compound & system & functional & remark & A_iso(¹⁷O) [MHz] & smallest-magnitude principal value of the ¹⁷O hyperfine tensor [MHz] & principal value of A(¹⁷O) with the second-largest magnitude [MHz] & ¹⁷O hyperfine coupling A_zz (largest-magnitude principal value) [MHz] \\
\hline
amorphous InGaZnO₄ quenched at 3 K/ps & O atom (neighbours Ga at 1.85 Å (which has 4 O), In at 2.13 Å (6 O), In at 2.25 Å (5 O); 2.73 Å from the defect) at an O vacancy (charge +1; the missing O was bonded to 3 In; nearest metals In at 1.8 Å, In at 2.3 Å, In at 2.4 Å, Ga at 2.9 Å and Ga at 3.5 Å) & LAK on r2SCAN geometries & not checked against measurements; a learned potential made the glass; it may ionize in a larger cell; this form is never the stable one in HSE06 & -81.0 & -70.0 & -71.0 & -100 \\